DFT results

1. SrZrO3 in R-3c, No. 167: PBEsol, harmonic lowest non-acoustic phonon frequency at Γ using the PBEsol functional (negative values denote imaginary modes) -47 1/cm, GGA-PBEsol frequency of the top Gamma-point phonon excluding the LO shift 791 1/cm, PBEsol-calculated frequency of the lowest-lying cell-doubling phonon (negative for an unstable mode) 46 1/cm, PBEsol minimum phonon frequency ω_min (negative if imaginary, otherwise set to 0) -47 1/cm, maximum lattice vibrational frequency at the PBEsol level 791 1/cm
2. Bi2O3 in Iba2, No. 45, element: O: PBEsol, harmonic lowest non-acoustic phonon frequency at Γ using the PBEsol functional (negative values denote imaginary modes) 48 1/cm, GGA-PBEsol frequency of the top Gamma-point phonon excluding the LO shift 568 1/cm, PBEsol-calculated frequency of the lowest-lying cell-doubling phonon (negative for an unstable mode) 19 1/cm, PBEsol minimum phonon frequency ω_min (negative if imaginary, otherwise set to 0) 0 1/cm, maximum lattice vibrational frequency at the PBEsol level 569 1/cm, average phonon frequency (PBEsol) 260 1/cm